Computed values

| Compound | Symmetry | Theory | Crystallographic density Dx [g/cm^3] | Formation energy with respect to competing phases [meV per atom] | Cohesion energy [eV per atom] |
|---|---|---|---|---|---|
| Ra5Ta4O15 | P-3m1 | r2SCAN | 9.61 | -37 | 6.63 |